{"formula": "tetragonal HfRh2Cu", "sg": "P4/mmm, #123", "xc": "DFT-PBEsol", "θD from elastic constants [K]": 371.0}
{"formula": "tetragonal Na2HgGeSe4", "sg": "I-42m, #121", "xc": "DFT-PBEsol", "θD from elastic constants [K]": 165.7}
{"formula": "orthorhombic BaCaSi", "sg": "Pnma, #62", "xc": "DFT (r2SCAN)", "θD from elastic constants [K]": 250.4}
{"formula": "cubic BaSrAlNbO6", "sg": "F-43m, #216", "xc": "vdW-DF3-opt1", "θD from elastic constants [K]": 615.7}
{"formula": "tetragonal Sr2PtAu", "sg": "P4/mmm, #123", "xc": "hybrid DFT (HSE06)", "θD from elastic constants [K]": 173.6}
{"formula": "Sc3Co6Cd2In", "sg": "C2/m", "xc": "PET-OMat-S (machine-learned potential)", "θD from elastic constants [K]": 350.9}
{"formula": "orthorhombic Ta4CN3", "sg": "Pmm2, #25", "xc": "DFT-PBEsol", "θD from elastic constants [K]": 586.1}
{"formula": "tetragonal Ag2SI4", "sg": "I4/m, #87", "xc": "optB88-vdW", "θD from elastic constants [K]": 125.8}
{"formula": "KLi2LaP2", "sg": "P-3m1", "xc": "DFT (LDA)", "θD from elastic constants [K]": 363.2}
{"formula": "tetragonal Zr2TiRh", "sg": "P4/mmm, #123", "xc": "DFT-PBEsol", "θD from elastic constants [K]": 311.4}
{"formula": "Mg3P2", "sg": "P-3m1", "xc": "DFT (r2SCAN)", "θD from elastic constants [K]": 449.3}
{"formula": "orthorhombic V6AlZn", "sg": "Amm2, #38", "xc": "DFT-PBEsol", "θD from elastic constants [K]": 423.2}
{"formula": "HgZn5S6", "sg": "P3m1", "xc": "DFT-PBEsol", "θD from elastic constants [K]": 300.8}
{"formula": "trigonal GaWCN", "sg": "P3m1, #156", "xc": "DFT-PBEsol", "θD from elastic constants [K]": 384.2}
{"formula": "orthorhombic In2Ga4AlSb7", "sg": "Imm2, #44", "xc": "PET-OMAD-S+D3(BJ) (machine-learned potential)", "θD from elastic constants [K]": 223.0}
{"formula": "tetragonal MgNbRh2", "sg": "P4/mmm, #123", "xc": "DFT-PBEsol", "θD from elastic constants [K]": 325.0}